First-principles data

HSE06@PBE predicts that ordered In1.5Ga0.5O3 (R3) has a computed Eg of 2.9 eV.